Simulation summary

[DFT (PBEsol)] ZnLa3O (space group Pm-3m), on the lattice of MgLa3O: lowest ω_opt(Γ) (< 0 if imaginary) = 61.87 cm-1
[OFR2] ScGa2 (space group P6/mmm): enthalpy of formation = -0.59 eV atom⁻¹
[mBEEF] trigonal LiYSTe (space group P3m1): calculated band gap = 2.36 eV
[DFT (PBEsol)] tetragonal Sc2RuIr (space group P4/mmm): near-Fermi-level density of states (DOS, window half-width ≈ 0.4 eV) = 0.526 states/eV per atom, arithmetic mean of the Voigt and Reuss shear moduli = 78.71 GPa, VRH Young's modulus = 204.8 GPa, highest zone-center phonon frequency of the computed cell = 295.2 cm-1, mixing enthalpy with respect to Pm-3m ScIr and Pm-3m ScRu = -39.47 meV per atom, ν (Hill average) = 0.301
[PET-OMat-S (machine-learned potential)] cubic SrZn2Y (space group Fm-3m): cell volume per atom = 25.8 Å^3/atom
[r2SCAN meta-GGA] monoclinic Sn6S3TeSe2 (space group Cm): enthalpy of formation = -0.38 eV atom⁻¹
[PET-MAD-S 1.6 (machine-learned potential)] Cd3HgZn2Te6 (space group Cm): cell volume per atom = 32.9 Å^3/atom
[DFT (PBEsol)] tetragonal MgTiAgIn (space group P4mm): C13 = 70.44 GPa, C33 = 98.36 GPa, C44 = 55.05 GPa, Drude plasma energy ħω_p averaged over directions = 3.920 eV, intraband plasma energy for polarisation parallel to the basal plane = 3.860 eV, intraband plasma frequency ωp (E ∥ c) = 4.036 eV